Calculated properties

HLE16 gives In5P2As3 (R3m) a hole mass (harmonic mean over directions) of 0.096 m_e.
optPBE-vdW predicts that ordered BCl$_{1.5}$I$_{1.5}$ (P$\bar{6}$) (remark: doubtful) has a hole mass (harmonic mean over directions) of 1.913 m_e.
mBEEF predicts that CaZn$_{2}$S$_{2}$Te (P3m1) has a hole mass (harmonic mean over directions) of 0.356 m_e.
rev-vdW-DF2 gives PtTeF2 (P21/m) a hole mass (harmonic mean over directions) of 0.734 m_e.
DFT (PBEsol) gives MgSnSb2 (I-42d) a hole mass (harmonic mean over directions) of 0.081 m_e, a shear modulus (Hill average) of 15.77 GPa, a Young's modulus (Hill average) of 41.74 GPa, an elastic constant C11 of 52.99 GPa and an elastic constant C12 of 32.55 GPa.
r2SCAN meta-GGA predicts that ZnHgIn2F10 (P-1) (remark: doubtful) has a hole mass (harmonic mean over directions) of 3.296 m_e.
vdW-DF2 gives the francium potassium chloride FrKCl$_{2}$ (R$\bar{3}$m) (remark: doubtful) a hole mass (harmonic mean over directions) of 1.559 m_e.
DFT (PBEsol) predicts that the cesium potassium phosphide CsK$_{2}$P (Fm$\bar{3}$m) (remark: doubtful) has a hole mass (harmonic mean over directions) of 0.825 m_e.
DFT-LDA gives the sodium iridium telluride NaIrTe$_{2}$ (R3m) a hole mass (harmonic mean over directions) of 0.472 m_e.
DFT (PBEsol) gives the magnesium aluminum titanium oxide MgAl$_{2}$TiO$_{6}$ (R$\bar{3}$) (remark: doubtful) a hole mass (harmonic mean over directions) of 1.090 m_e.
TASK predicts that the lanthanum rhodium hydride LaRhH$_{6}$ (R$\bar{3}$m) has a hole mass (harmonic mean over directions) of 0.434 m_e.
r2SCAN meta-GGA predicts that ordered Sn$_{0.2}$Si$_{0.8}$C (Imm2) has a hole mass (harmonic mean over directions) of 0.575 m_e and a highest zone-centre vibration of the computed cell of 875.6 cm⁻¹.
DFT (PBEsol) gives NaTlSeS$_{2}$ (Cc) a hole mass (harmonic mean over directions) of 0.610 m_e, a shear modulus (Hill average) of 9.40 GPa, a Young's modulus (Hill average) of 24.58 GPa, a highest zone-centre vibration of the computed cell of 438.2 cm⁻¹, an energy of mixing from NaTlS3 and NaTlSe3 in the Cm structure of 16.90 meV/atom and a Poisson's ratio (Hill average) of 0.307.
GFN1-xTB (tight binding) predicts that TiSi$_{4}$C$_{5}$ (P3m1) has a hole mass (harmonic mean over directions) of 1.272 m_e.
r2SCAN meta-GGA predicts that Li2CaI4 (C2/m) has a hole mass (harmonic mean over directions) of 0.860 m_e.
r2SCAN meta-GGA gives BaSn2I6 (R-3m) a hole mass (harmonic mean over directions) of 1.515 m_e.
DFT (PBEsol) predicts that the yttrium scandium indium nitride Y$_{2}$ScInN$_{4}$ (Cmmm) has a hole mass (harmonic mean over directions) of 0.369 m_e, a shear modulus (Hill average) of 116.3 GPa, a Young's modulus (Hill average) of 286.4 GPa, a Poisson's ratio (Hill average) of 0.231 and a longitudinal speed of sound in a polycrystal of 7.318 km/s.
DFT-LDA predicts that LiNbO3-type MgSiO$_{3}$ has a hole mass (harmonic mean over directions) of 1.728 m_e.
vdW-DF-cx predicts that RbKMg2Sb2 (P4mm) (remark: doubtful) has a hole mass (harmonic mean over directions) of 0.516 m_e.
TASK gives the silver titanium sulfide Ag$_{4}$TiS$_{4}$ (I$\bar{4}$2m) a hole mass (harmonic mean over directions) of 1.381 m_e.
r2SCAN meta-GGA predicts that Li$_{3}$Ag$_{3}$In$_{2}$Al$_{4}$Se$_{12}$ (I$\bar{4}$) (remark: doubtful) has a hole mass (harmonic mean over directions) of 1.480 m_e.
vdW-DF-cx gives Ge$_{5}$SSe$_{3}$Te (I4mm) a hole mass (harmonic mean over directions) of 0.108 m_e.
DFT (PBEsol) predicts that the rubidium lithium mercury selenide RbLiHgSe$_{2}$ (I$\bar{4}$m2) has a hole mass (harmonic mean over directions) of 0.242 m_e, a shear modulus (Hill average) of 12.91 GPa, a Young's modulus (Hill average) of 33.01 GPa, an elastic constant C11 of 57.03 GPa and an elastic constant C12 of 9.22 GPa.
MS1 predicts that HfSi$_{2}$C$_{3}$ (P3m1) has a hole mass (harmonic mean over directions) of 2.080 m_e.